r2SCAN molecular dynamics predicts that the recoil ejection of Mo from the surface of initially clean Mo(110) with 4.8 H atoms added per nm² (kick along the outward normal to the Mo atom, which has 10 Mo-Mo and 2 Mo-H bonds to the surface and lies 1.10 Å below the highest atom, 0.84 nm² cell at 0 K, one trajectory after a recoil of 8.122 eV) has a Mo height change z(139.39 fs) − z(0) of 3.51 Å and a Mo height change z(181.19 fs) − z(0) of 4.01 Å.